DFT results

## P on Si's site with added H near the interface of HfO2 on Si(001), 0.4 Å into the Si from interface 1, the upper (001) face of Si against HfO2
HSE06 hybrid DFT results
remark: one site in one model; includes a wider rearrangement of the stack; the passivant doesn't stay bonded at the defect; not checked against measurements
E_bind (EF at Si VBM, relative to interstitial H at 7.9 Å depth in Si, positive = bound): 0.58 eV